Calculated properties

an interstitial O2 molecule in amorphous In-Ga-Zn oxide (In:Ga:Zn = 4:1:1), at a site beside a void where it rests at charge 0 as a triplet O2 molecule, with O bonded to In at 2.49 Å, and O bonded to no metal by hybrid DFT (HSE06) (remark: a learned potential made the glass; not checked against measurements, and a related check on crystals missed; one site in one model; includes a lasting rearrangement of the glass) → defect correlation energy U_eff 0.04 eV
N on O's site in amorphous In-Zn oxide (In:Zn = 2:1), at an O site originally bonded to In at 2.09 Å, In at 2.22 Å, In at 2.25 Å, Zn at 2.47 Å by hybrid DFT (HSE06) (remark: a learned potential made the glass; not checked against measurements, and a related check on crystals missed; a single hole may be bound too weakly; one site in one model; includes a lasting rearrangement of the glass) → defect correlation energy U_eff -2.03 eV